First-principles data

transition-state theory on r2SCAN+rVV10 predicts that bis(cyclopentadienyl)ruthenium adsorbed on H/Ru(0001) (θ = 1 ML, fcc hollows) (1.01 nm² slab cell, gas phase at 10 Pa) (remark: not checked against measurements; another reaction may be faster) has a log10 of the equilibrium fractional coverage by the intact molecule, ignoring reactions (250 °C) of -6.7.
transition-state theory on r2SCAN+rVV10 predicts that bis(1-dimethylamino-2-propoxo)copper adsorbed on TiN(100) (clean surface) (1.78 nm² slab cell, gas phase at 10 Pa) (remark: not checked against measurements; the adsorbed molecule has a nearly broken bond) has a log10 of the equilibrium fractional coverage by the intact molecule, ignoring reactions (250 °C) of 0.0.
transition-state theory on optB88-vdW//r2SCAN+rVV10 gives bis(ethylcyclopentadienyl)ruthenium adsorbed on a full inhibitor layer of butylphosphonic acid (bound by BuPO3H2 → PC4H10O3* + ½ H2; 5.4 per nm²) on clean (0001) surface of cobalt (1.47 nm² slab cell, gas phase at 10 Pa) (remark: not checked against measurements; with estimated vibrations) a log10 of the equilibrium fractional coverage by the intact molecule, ignoring reactions (250 °C) of -8.8.
transition-state theory on optB88-vdW//r2SCAN+rVV10 gives tetrakis(dimethylamido)hafnium adsorbed on a full inhibitor layer of FC6H4NH2 (bound by FC6H4NH2 → C6H5NF* + ½ H2; 2.7 per nm²) on clean (110) surface of tungsten (1.48 nm² slab cell, gas phase at 10 Pa) (remark: not checked against measurements; with estimated vibrations) a log10 of the equilibrium fractional coverage by the intact molecule, ignoring reactions (250 °C) of -4.6.
transition-state theory on HSE06-D3(BJ)//r2SCAN+rVV10 predicts that tetrakis(dimethylamido)hafnium adsorbed on a full inhibitor layer of 1,2,4-triazole (bound by triazole + OH* → C2H2N3* + H2O; 4.2 per nm²), less one molecule per cell, on amorphous HfO2 with 6.7 OH per nm² (1.19 nm² cell, gas at 10 Pa) (remark: not checked against measurements; one patch of a glass that a learned potential made; with estimated vibrations) has a log10 of the equilibrium fractional coverage by the intact molecule, ignoring reactions (250 °C) of -9.6.
transition-state theory on rev-vdW-DF2//r2SCAN+rVV10 gives bis(ethylcyclopentadienyl)ruthenium adsorbed on a full inhibitor layer of aniline (bound by aniline → aniline*; 1.3 per nm²), less one molecule per cell, on clean (111) surface of iridium (1.59 nm² slab cell, gas phase at 10 Pa) (remark: not checked against measurements; with estimated vibrations) a log10 of the equilibrium fractional coverage by the intact molecule, ignoring reactions (250 °C) of -4.8.
transition-state theory on optB88-vdW//r2SCAN+rVV10 gives MoO2Cl2 adsorbed on a full inhibitor layer of (dimethylamino)trimethylsilane (bound by SiMe3(NMe2) → SiC5H14N* + ½ H2; 0.9 per nm²) on bare NiSi(010), in the setting Pnma, whose b is the shortest axis (1.13 nm² cell, gas at 10 Pa) (remark: not checked against measurements; the slab has a lower form; with estimated vibrations) a log10 of the equilibrium fractional coverage by the intact molecule, ignoring reactions (400 °C) of 0.0.
transition-state theory on r2SCAN+rVV10 gives bis(cyclopentadienyl)nickel adsorbed on a full inhibitor layer of aniline (bound by aniline → C6H6N* + ½ H2; 5.4 per nm²) on clean (111) surface of copper (1.48 nm² slab cell, gas phase at 10 Pa) (remark: not checked against measurements; with estimated vibrations) a log10 of the equilibrium fractional coverage by the intact molecule, ignoring reactions (250 °C) of -9.6.
transition-state theory on rev-vdW-DF2//r2SCAN+rVV10 predicts that tricarbonyl(trimethylenemethane)ruthenium adsorbed on a full inhibitor layer of pinacolborane (bound by HBpin + H* → BC6H12O2* + H2; 1.7 per nm²) on NH₂/NH-terminated amorphous Si₃N₄ (4.3 NH₂/nm², 4.3 NH/nm²) (1.16 nm² slab cell, gas phase at 10 Pa) (remark: not checked against measurements; one patch of a glass that a learned potential made; the slab has a lower form; with estimated vibrations) has a log10 of the equilibrium fractional coverage by the intact molecule, ignoring reactions (250 °C) of -9.9.
transition-state theory on HSE06-D3(BJ)//r2SCAN+rVV10 gives H2 adsorbed on amorphous TiO2 with 4.1 OH per nm², carrying the product of O-H* + RuCp2 → O-Ru(C5H5)* + CpH (1.46 nm² cell, gas at 10 Pa) (remark: not checked against measurements; includes a rearrangement of the surface; one patch of a glass that a learned potential made) a log10 of the equilibrium fractional coverage by the intact molecule, ignoring reactions (250 °C) of -7.3.
transition-state theory on optB88-vdW//r2SCAN+rVV10 gives HfCl4 adsorbed on a full inhibitor layer of butylphosphonic acid (bound by BuPO3H2 + OH* → PC4H10O3* + H2O; 1.4 per nm²), less one molecule per cell, on amorphous WO3 with 4.1 OH per nm² (a model of tungsten's native oxide) (1.46 nm² cell, gas at 10 Pa) (remark: not checked against measurements; one patch of a glass that a learned potential made; with estimated vibrations) a log10 of the equilibrium fractional coverage by the intact molecule, ignoring reactions (250 °C) of -2.3.
transition-state theory on r2SCAN+rVV10 predicts that tricarbonyl(trimethylenemethane)ruthenium adsorbed on a full inhibitor layer of butanethiol (bound by BuSH + OH* → C4H9S* + H2O; 4.1 per nm²), less one molecule per cell, on model native oxide of Mo: a-MoO₃, 4.1 OH nm⁻² (1.46 nm² slab cell, gas phase at 10 Pa) (remark: not checked against measurements; one patch of a glass that a learned potential made; with estimated vibrations) has a log10 of the equilibrium fractional coverage by the intact molecule, ignoring reactions (250 °C) of -7.0.